Calculated properties

| formula | system | method | remark | result |
|---|---|---|---|---|
| α-cristobalite SiO2(101) with 4.9 single silanols per nm² | reaction O-Ga(NMe2)2* + H → O-Ga(NMe2)(NMeCH2)* + H2 (hydrogen abstraction by a radical; following O-H* + Ga(NMe2)3 → O-Ga(NMe2)2* + HNMe2; the grafted Ga is bonded to one O and one OH of the surface), 1.63 nm² cell | HSE06-D3(BJ)//r2SCAN+rVV10 | not checked against measurements | adsorption energy before reaction (negative if bound) 0.05 eV; reaction energy (from the separated reactants to the separated products) -0.53 eV; reaction energy (from the separated reactants to the separated products, at the best site found) -0.64 eV; reaction energy (from the separated reactants to the adsorbed products, before desorption) -0.46 eV |
| Si(110) covered with hydrogen except at the reacting site | band of the bend of SiH bonded to three Si (8 modes per cell) at the reacting site after the step SiCl4(g) → SiCl3* + Cl* (at two bonded surface atoms (bare Si and bare Si)), 1.3 nm² surface cell | PBEsol | not checked against measurements; the product may have lower forms; rough, from few k-points | infrared intensity (per cell, summed over both in-plane directions) 2000 km/mol |
| 4H-SiC(0001), with one OH on each top Si atom | reaction O-H* + SiH3(NiPr2) → O-SiH3* + HNiPr2 (first ligand exchange), 0.98 nm² cell | ωB97M-V//r2SCAN+rVV10 with a CCSD(T) cluster correction | not checked against measurements; on the hexagonally stacked one of this polytype's two terraces | adsorption energy before reaction (negative if bound) -0.58 eV; reaction energy (from the separated reactants to the separated products) -0.66 eV |
| monoclinic (P21/c) Hf0.5Zr0.5O2 with Ce on 12.5% of the cation sites | clamped to the polar phase's (001) plane at 0% biaxial strain, in its own lowest orientation, one quasi-random Hf14Zr14Ce4O64 cell | HSE06 on r2SCAN+rVV10 geometries | not checked against measurements | energy relative to the polar Pca21 film -29.4 meV per formula unit |
| bare Mo(110) | ordered monolayer of the carboxylic acid C12H25NO2 (R-COOH → RCOO* + ½ H2, R = 11-aminoundecyl), 4.09 molecules per nm², 2 per cell | rev-vdW-DF2 | this kind of calculation missed its lab check; such tilts were far too large; a carboxylate has bent over, and binds through its carbon too | mean tilt of the tails from the surface normal 47 degrees |
| T-phase (P42/nmc) Hf₀.₅Zr₀.₅O₂ (112) film with 8 layers of metal ions and vacuum on both sides | Miller indices referred to a 3.6 × 3.6 × 5.2 Å cell, alternating Hf and Zr planes, 1 NH₃ adsorbed per 37 Å² cell on each surface | one-shot HSE06 on r2SCAN+rVV10 orbitals and geometries | not checked against measurements; it may have no barrier to the lower form; sensitive to the arrangement of H; only metastable; the k-mesh can miss a band edge | electron affinity (from the bulk band edge, face with the higher vacuum level) 2.05 eV; electron affinity (from the bulk band edge, face with the lower vacuum level) 1.92 eV |
| gallium monoarsenide | Re-on-Ga substitution, lowest-energy configuration for each charge state | DD-r2SCAN | - | transition level above valence band (+1/0) 0.30 eV; pressure coefficient of the transition level's height above the valence band (+1/0) -15 meV/GPa; pressure coefficient of the transition level's depth below the conduction band (+1/0) 129 meV/GPa |
| N₂(ads) on Ir(111) with an initial acetylacetonate coverage of 3.1 per nm² | 1.61 nm² cell, acac: acetylacetonate | rev-vdW-DF2 | the layer rearranges into a lower form than its reference; the layer has a lower arrangement that the search missed; the search may have missed a lower arrangement of the layer | net Bader charge on the adsorbate -0.30 e; work function change on adsorption 0.04 eV; highest harmonic wavenumber of the adsorbate 2066 cm-1 |